Simulation summary

1. a free-standing (100) film of 6 cation layers cut from polar orthorhombic (Pca21) Hf0.5Zr0.5O2, polar axis c, Hf and Zr in alternate planes, 1×2 cell, bare, doped with 1 Ba for Hf and 1 O vacancy per 51 Å² cell, dopants in the second cation layer at the face with the lower vacuum level before doping: PBEsol on r²SCAN+rVV10 geometries (remark: the same calculation in r2SCAN+rVV10 missed its lab check; includes a lasting rearrangement of the host) segregation energy from the film's middle (negative if favorable) -0.779 eV per Ba
2. a free-standing (01-11) film of 6 cation layers cut from hexagonal (P-3m1) La2O3, indexed on a 3.9 × 3.9 × 6.1 Å cell, 2×1 cell, with 1 × (3 O replaced by 2 N) on each face per 55 Å² cell: LDA on r²SCAN+rVV10 geometries (remark: not checked against measurements) surface energy (mean of both faces, relative to the crystal and free NH3 and H2O at 0 K) 2.92 J/m², energy relative to the bulk hexagonal (P-3m1) phase and free NH3 and H2O at 0 K 829.8 meV per cation, energy change from the bare film (per 3 O replaced by 2 N, taking up NH3 and giving off H2O, negative if favorable) 7.037 eV, magnitude of the difference between its faces' vacuum levels 0.00 eV
3. Rh(cyclo-CCH2CH2CHCHCH2CH2CH)* → Rh* + cyclo-CCH2CH2CHCHCH2CH2CH* on Rh(100): rev-vdW-DF2 Rh-C distance in the transition state (breaking bond) 2.63 Å, magnitude of the transition state's imaginary frequency (rigid slab) 122 cm-1, net Bader charge on the adsorbate in the transition state -0.28 e, zero-point correction to the forward barrier -0.09 eV
4. TiSi (space group Pnma), Ca migration by the vacancy mechanism, on Si's site, paired with a vacancy of Si, axes b < c < a, rich limits set by the pure elements or spontaneous vacancies, ignoring other compounds: r²SCAN (remark: this method missed its lab check; diffusion in real samples may be far faster) activation energy of diffusion with equilibrium vacancies (Ti-rich) 2.32 eV, activation energy of diffusion with equilibrium vacancies (Si-rich) 3.93 eV
5. transition state for the gas-phase ligand-exchange reaction NbH2F3 + SiH4 → NbH3F2 + SiH3F, on the singlet surface: ωB97X-D3(BJ) Si-F distance (forming bond) 1.75 Å, Si-F Mayer bond order (forming bond) 0.69
6. cubic CdTe, osmium replacing cadmium, N↑ − N↓ equivalent to 2 μB at q = 0 and 3 μB at q = -1: HISS (remark: the spin is unsure; a lower electronic state was found; such values missed their lab check) emission width at 0 K (electron capture at charge 0) 0.12 eV, emission width at 0 K (hole capture at charge -1) 0.11 eV
7. wurtzite AlN (space group P63mc), Si on Al's site next to Zn on Al's site, charge 0, atom: Si with 4 N at 1.73 to 1.79 Å, part of the defect: r²SCAN ΔSCF (remark: such values missed their lab check; the frozen core may make Si's shifts 10 to 20% too large) core-level Si 2p binding-energy shift (relative to Si on Al's site at charge +1) -0.64 eV, initial-state part of the Si 2p shift (relative to Si on Al's site at charge +1) -0.64 eV, final-state (screening) part of the Si 2p shift (relative to Si on Al's site at charge +1) 0.00 eV
8. cubic ZrN (space group Fm-3m), osmium diffusing by the vacancy mechanism, substitutional on the N site, paired with V_N: RPBE on r²SCAN geometries (remark: not checked against measurements; activation energies built on it missed their lab check) migration barrier (in all three dimensions) 2.92 eV, top of the highest hop in which the guest moves (above the lowest guest-vacancy pair) 1.89 eV